First-principles data

Q: What does HSE06@PBE give for ordered Ge1.5Si1.5N4 [R-3m] (uniaxial strain ε = +2.4% along [0001])?
A: The calculated band gap is 3.61 eV.